First-principles data

Crystal & Symmetry & System & Theory & Result \\
\hline
CuCrS$_2$ & R3m & S$_\text{Cu}$ (q = 0), 28-atom cell, from the pure elements & DFT (PBEsol) & E$_{form}$ 1.56 eV \\
ZnSnO3 & C2/m & (001) surface, 15.3 Å film & DFT (PBE) & average nearest-neighbor distance 1.992 Å; geometric slab thickness excluding atomic radii 14.47 Å; smallest interatomic separation 1.897 Å \\